DFT results

monoclinic O₆ScV₂ (P2₁/c, monoclinic); r²SCAN+U; ΔE_f: -2.81 eV atom⁻¹
cubic Mg₃OSn(111) surface (Pm3̄m, cubic); r2SCAN; surface energy γ: 0.80 J/m²
monoclinic HgSe₂Te(101̄) surface (P2₁, monoclinic); r²SCAN+rVV10; surface energy γ: 0.29 J/m²
Sb2TeS5 (Cmcm); r²SCAN+D4; density: 3.67 g/cm³; energy above the convex hull of competing phases: 115 meV/atom
monoclinic La₂O₆S (C2/c, monoclinic); HSE06 with spin-orbit coupling; E_g,dir − E_g (HSE06+SOC): 0.17 eV; spin–orbit lowering of the HSE06 gap E_g: 0.00 eV
hexagonal CoGaZr(303̄2) surface (P6̄2m, hexagonal); r2SCAN; surface energy γ: 1.99 J/m²
cubic pyrochlore Ge₂O₇Sc₂; r2SCAN; shear modulus μ: 137 GPa; E-modulus: 344 GPa
monoclinic Ca₃MnO₄ (C2/m, monoclinic); HSE06; computed electronic band gap: 4.38 eV
orthorhombic Cu₃PtSr₄ (Pmm2, orthorhombic); r2SCAN; computed electronic band gap: 0.00 eV
cubic perovskite O₃SnSr; r2SCAN; conduction-band density of states effective mass: 0.23 m₀; hole DOS mass: 5.44 m₀; minimum energy separation to the next conduction band for states near the CBM: 3.60 eV; lightest principal electron mass: 0.23 m₀; heaviest principal electron mass: 0.23 m₀; splitting between the spin-up and spin-down conduction band minima: 0.00 eV
D88 Si₃Zr₅; phonons alone in r²SCAN, at 300 K; electron λ_mfp (300 K, r2SCAN, any SOC correction applied): 7.0 nm; ρ_ph(300 K) from r2SCAN with any SOC correction: 38.58 uOhm cm
carlfriesite (CaO₈Te₃); r2SCAN; ΔE_f: -1.54 eV atom⁻¹